{"formula": "P63/mmc WS2(0001) on R-3 MgPSe3(0001)", "xc": "r2SCAN+rVV10", "work of separation W_sep [J m⁻²]": 0.28, "minimum distance across the interface d_min [Å]": 3.53, "potential step due to the interface dipole [eV]": 0.03}
{"formula": "R-3m PtCoO2(01-12) on F-43m SiGe(110)", "xc": "r2SCAN+rVV10", "remark": "this method failed a lab check: work of separation", "work of separation W_sep [J m⁻²]": 2.05}
{"formula": "Au (111) in contact with VN (110)", "xc": "r2SCAN+rVV10", "work of separation W_sep [J m⁻²]": 2.12, "Wad (capped at 2γ_metal) [J m⁻²]": 2.12, "contact angle θ [deg]": 43, "separation between the metal and substrate slabs [Å]": 2.26}
{"formula": "Pt (111) deposited on BaZnOS (010)", "xc": "r2SCAN+rVV10", "remark": "this method failed a lab check: work of separation", "work of separation W_sep [J m⁻²]": 1.36}
{"formula": "Os (0001) in contact with N-terminated Ta2N (0001)", "xc": "r2SCAN+rVV10", "work of separation W_sep [J m⁻²]": 2.95, "Wad (capped at 2γ_metal) [J m⁻²]": 2.95, "contact angle θ [deg]": 101, "separation between the metal and substrate slabs [Å]": 1.35}
{"formula": "BAs (110) deposited on BiInO3 (010)", "xc": "r2SCAN+rVV10", "work of separation W_sep [J m⁻²]": 2.07, "minimum distance across the interface d_min [Å]": 1.42, "potential step due to the interface dipole [eV]": 1.02}
{"formula": "Bi4Ge3O12 (110) deposited on rhombohedral LaAlO3 (11-20)", "xc": "r2SCAN+rVV10", "work of separation W_sep [J m⁻²]": 1.32, "minimum distance across the interface d_min [Å]": 1.84, "potential step due to the interface dipole [eV]": -1.09}
{"formula": "cubic GaN (110) deposited on ZnSnSb2 (110)", "xc": "r2SCAN+rVV10", "work of separation W_sep [J m⁻²]": 1.06, "minimum distance across the interface d_min [Å]": 2.05, "potential step due to the interface dipole [eV]": -0.04}
{"formula": "LaSb (100) deposited on cubic ZrO2 (111)", "xc": "r2SCAN+rVV10", "remark": "this method failed a lab check: work of separation", "work of separation W_sep [J m⁻²]": 0.82}
{"formula": "P41212 Ti5Si4(001) on P63/mmc Ru(0001)", "xc": "r2SCAN+rVV10", "work of separation W_sep [J m⁻²]": 4.23, "minimum distance across the interface d_min [Å]": 2.20, "contact potential difference (CPD) [eV]": -1.48}
{"formula": "Cu (001) in contact with diamond-structured C (110)", "xc": "r2SCAN+rVV10", "remark": "this method failed its lab check", "work of separation W_sep [J m⁻²]": 3.52, "Wad (capped at 2γ_metal) [J m⁻²]": 3.52, "contact angle θ [deg]": 42, "observed": "Cu on C (diamond): work of adhesion 0.23 J/m² (liquid metal, contact angle)"}
{"formula": "HfN (100) deposited on SrMg (100)", "xc": "r2SCAN+rVV10", "work of separation W_sep [J m⁻²]": 1.53, "minimum distance across the interface d_min [Å]": 2.24, "contact potential difference (CPD) [eV]": -1.26}
{"formula": "hexagonal C (0001) deposited on NbRuSb (110)", "xc": "r2SCAN+rVV10", "remark": "this method failed a lab check: work of separation", "work of separation W_sep [J m⁻²]": 0.42}
{"formula": "Rh (111) in contact with HfN (001)", "xc": "r2SCAN+rVV10", "remark": "this method failed its lab check", "work of separation W_sep [J m⁻²]": 4.40, "Wad (capped at 2γ_metal) [J m⁻²]": 4.40, "contact angle θ [deg]": 50}
{"formula": "Fm-3m MgSe(100) on P-4m2 AlGaAs2(100) [zincblende (110)]", "xc": "r2SCAN+rVV10", "work of separation W_sep [J m⁻²]": 0.73, "minimum distance across the interface d_min [Å]": 2.60, "potential step due to the interface dipole [eV]": -1.51}
{"formula": "Pm-3m HfRu(110) on Fd-3m La2Hf2O7(110)", "xc": "r2SCAN+rVV10", "remark": "this method failed a lab check: work of separation", "work of separation W_sep [J m⁻²]": 1.23}